DFT results

* nitrided SiO2 on Si0.75Ge0.25(110) strained to the Si lattice constant, N dangling bond (backed by two Si) (charge 0; spin moment 1 μB; 0.2 Å into the Si0.75Ge0.25 from the interface; nearest its centre are N at 0.0 Å, Si at 1.7 Å and Si at 1.7 Å) in a stack: PBEsol on HSE06 geometries (remark: atoms' shifts narrowly missed their lab check; one small model of the interface; the defect has rebonded away from its first site) initial-state contribution to the defect-induced N 1s binding-energy shift of an atom 0.0 Å from the defect's center 0.62 eV, initial-state ΔBE(Si 2p) due to the defect (single atom, lower ΔBE of 2 site types 1.7 Å from defect center) 0.21 eV, initial-state ΔBE(Si 2p) due to the defect (single atom, higher ΔBE of 2 site types 1.7 Å from defect center) 0.34 eV, initial-state contribution to the defect-induced Si 2p binding-energy shift of an atom 1.8 Å from the defect's center 0.52 eV, initial-state contribution to the defect-induced N 1s binding-energy shift of an atom 2.7 Å from the defect's center -0.04 eV, mean initial-state O 1s core-level shift (CLS) in binding energy due to the defect for 2 atoms at 2.8 Å from its centre (lower in value of 2 inequivalent sets there) 0.11 eV
* TiN(111)/o-Hf0.5Zr0.5O2/TiN(111) capacitor with 5.6 excess O atoms/nm², F on N's site (1.0 Å into the electrode from the electrode's outer plane that the polarization points towards; nearest its centre are F at 0.0 Å, Ti at 2.2 Å and Ti at 2.2 Å) in a stack: PBEsol on r2SCAN geometries (remark: atoms' shifts narrowly missed their lab check; one small model of the interface; the oxide has a head-to-head domain wall) initial-state N 1s binding-energy shift caused by the defect, mean over 2 atoms 3.0 Å from the defect's centre, the 3rd highest in value of 3 sorts there 0.03 eV, initial-state N 1s binding-energy shift caused by the defect, mean over 2 atoms 3.0 Å from the defect's centre, the 2nd highest in value of 3 sorts there 0.10 eV, defect-induced N 1s XPS binding energy shift in the initial-state approximation for the one atom of the highest-valued of 3 types located 3.0 Å from the center of the defect 0.16 eV, initial-state ΔBE(N 1s) due to the defect (single atom, lower ΔBE of 2 site types 3.1 Å from defect center) 0.09 eV, mean initial-state N 1s core-level shift (CLS) in binding energy due to the defect for 2 atoms at 3.1 Å from its centre (higher in value of 2 inequivalent sets there) 0.16 eV
* Si3N4 on the polar faces of Al0.25Ga0.75N, N dangling bond (backed by two Si and one Al) with Se in place of the N (charge +2; 1.4 Å into the amorphous Si3N4 from the interface at the metal face (0001) of Al0.25Ga0.75N; nearest its centre are Se at 0.0 Å, Si at 2.3 Å and Si at 2.3 Å) in a stack: PBEsol on HSE06 geometries (remark: atoms' shifts narrowly missed their lab check; one small model of the interface; includes a wider rearrangement of the stack; its carriers may lie in a trap of the stack's own; a bond of the stack has broken) initial-state ΔBE(N 1s) due to the defect (single atom, higher ΔBE of 2 site types 3.4 Å from defect center) 3.26 eV